Computed values

According to r2SCAN+rVV10, a Si dangling bond (backed by three O) near the interface of SiO2 on the polar faces of 4H-SiC (4.6 Å into the amorphous SiO2 from interface 1, the Si face, (0001), of 4H-SiC against SiO2, total charge 0, reaction: Si-H + H2S → Si-SH + H2) (remark: one path at one site in one model; an end point may not be fully relaxed; the path dips below its end; the products have a lower arrangement; not checked against measurements) has a final-state energy relative to the isolated neutral passivated site and gas-phase H2S of -0.35 eV.